Computed values

PtTiZr2Si4 [Pm, no. 6], Nb at the Zr position (Nb_{Zr}) (15-fold site), dopant: Nb, 25% / DFT-PBEsol / density of states within about 0.4 eV of the Fermi energy 0.531 states/eV per atom